MgH(BH₄) (P2₁2₁2₁, #19)
functional: r2SCAN meta-GGA
cell volume per atom: 13.7 Å³/atom

KMg2Mn2As3 (P4mm)
functional: r2SCAN meta-GGA
formation energy from the elements: -0.66 eV per atom